Computed values

| formula | space group | case | theory | result |
|---|---|---|---|---|
| zinc-blende AlAs | F-43m | -1% biaxial strain in the (111) plane | WC | energy relative to the unstrained cell 2.316 meV/atom; mean in-plane stress, positive in tension -1.620 GPa |
| GeScInSe4 | I-4m2 | -1% [001] uniaxial strain | GGA-PBEsol | energy relative to the unstrained cell 0.873 meV/atom; uniaxial stress, positive in tension -1.093 GPa |